First-principles data

gas-phase ligand-exchange reaction NbI₅ + Si₂H₆ → NbHI₄ + SiH₃SiH₂I
functional: ωB97X-D3(BJ)
entropy of activation at 298 K and 1 bar (singlet pathway, from separated reactants): -171.6 J/(mol K)
zero-point energy correction to the activation enthalpy from separated reactants (singlet pathway): 4.8 kJ/mol

non-crystalline InGaZnO₄, O atom (bonded to 3 In and 1 Ga; 2.95 Å from the defect) at interstitial H (charge -1; as a hydroxyl; nearest metals Ga at 2.5 Å, Ga at 2.7 Å, In at 2.7 Å, Zn at 2.7 Å and Ga at 2.8 Å)
functional: r2SCAN meta-GGA
remark: not checked against measurements; a learned potential made the glass; it may ionize in a larger cell; metals trap two of the electrons, and in HSE06 such forms are almost never as stable as charge +1; includes a lasting rearrangement of the glass; without the cell's charged background, about 0.2 eV higher per unit of positive charge; with the core hole its sign may differ
initial-state ΔBE(O 1s) vs. the O mean in the defect-free film: 0.06 eV
O 1s BE shift (initial state only, same atom, defective minus pristine): -0.19 eV

α-cristobalite SiO2(101) with 4.9 single silanols per nm², etch step (*NH)2(*O)SiF + HCl(g) → (*NH)(*O)SiClF···*NH2 (HCl adding across the Si-N back bond; NH in place of two of the site's O neighbours), 1.63 nm² cell
functional: RPBE//r²SCAN+rVV10
remark: not checked against measurements
adsorption energy E_ads prior to reaction, with negative values for exothermic adsorption: -0.02 eV
reaction energy from the separated reactants to the product: 0.51 eV

Si(100)-(2×1), with one NH2 and one H on each dimer, and every NH2 on the same side of the row, recoil ejection of H from the surface, outermost H atom with 1 H-N bond to the surface, recoil along the outward surface normal, 1.18 nm² cell, 0 K
functional: r²SCAN molecular dynamics
remark: not checked against measurements
outward kinetic energy of escaped hydrogen (estimated, 5.447 eV recoil): 0.28 eV
outward kinetic energy of escaped hydrogen (estimated, 6.814 eV recoil): 1.73 eV

homoepitaxial Mo adatom at a close-packed step of Mo(110), Sb solute atoms sitting in every other site of the step edge
functional: transition-state theory on PBEsol with r²SCAN+rVV10's prefactor
remark: the same calculation in r2SCAN+rVV10 missed its lab check on barriers; the adatom is metastable, as it's lower once it enters or rearranges the surface; the added element's arrangement is assumed; the prefactor is assumed, and may be tenfold off
single-path rate of adatom descent at the step via atomic exchange at 25 °C: 2.2e-10 s⁻¹
single-path rate of adatom descent at the step via atomic exchange at 100 °C: 5.6e-06 s⁻¹
single-path rate of adatom descent at the step via atomic exchange at 250 °C: 0.61 s⁻¹
single-path rate of adatom descent at the step via atomic exchange at 400 °C: 380 s⁻¹

free-standing HfO₂ slab (parent phase: polar orthorhombic Pca21, orientation: (001), cation layers: 6), polarization along c, 1 NH₂⁻ adsorbed on the positive surface and 1 H⁺ on the negative surface per 26 Å² cell
functional: HSE06 on r²SCAN+rVV10 geometries
remark: this method missed its lab check; sensitive to the arrangement of H; the k-mesh can miss a band edge
IP (bulk VBM, P⁺ surface): 6.28 eV
ionisation potential from the bulk valence band maximum at the negatively polarised face: 7.55 eV

the reaction Si2H6* → SiH3SiH2* + H* on Si-terminated C54-TiSi2(111) precovered with 8.8 Si per nm², 1.36 nm² cell
functional: RPBE//rev-vdW-DF2
reverse barrier height, Eb,rev, from products at infinite separation on the surface: 1.49 eV
ETS relative to the gas-phase reactant: 1.17 eV

dissociation of adsorbed CCN into adsorbed C2 and N on Ru(0001)
functional: rev-vdW-DF2
r(C···N) of the scissile bond in the transition structure: 1.80 Å
magnitude of the TS imaginary frequency with the slab atoms held fixed: 503 cm-1
q_ads(TS), net Bader charge: -1.47 e
ZPE(TS) − ZPE(reactant state): -0.09 eV

polar orthorhombic (Pca21) ZrO2 with Zn on 9.38% of the cation sites and compensating vacancies on 4.69% of the O sites, stress-free, one quasi-random Zr29Zn3O61 cell
functional: r²SCAN+rVV10
cell volume divided by the number of cation sites: 33.81 Å3
mean polar displacement of the anions from their fluorite sites: 0.208 Å

gas-phase reaction In(tBu)Cl2 → InHCl2 + Me2C=CH2
functional: ωB97M(2)//PBE0-D3(BJ)
remark: not checked against measurements
ΔH_rxn at 298 K: 91.5 kJ/mol

gas-phase reaction Nb(NtBu)(OtBu)3 → Nb(NtBu)(OtBu)2 + OtBu
functional: PBE0-D3(BJ)
remark: not checked against measurements
BDE_298: 444.3 kJ/mol
ΔS of reaction at T = 298 K and p = 1 bar: 225 J/(mol K)

a-SiCN:H (39 at.% H, Si₃₆N₂₂C₂₈H₅₄), reaction Si-CH3 + NH3 → Si-NH2 + CH4 of one molecule with one Si-CH3 bond, single typical site: bond length 1.87 Å, Si under attack with 2 N and 2 C neighbors, departing C with 3 H and 1 Si neighbors and angles to the bond of 110°, 111° and 113°
functional: rev-vdW-DF2 on r²SCAN+rVV10 geometries
remark: not checked against measurements; the glass is a bond-switching model
pre-reactive complex energy relative to the separated reactants (free molecule and empty glass): 0.38 eV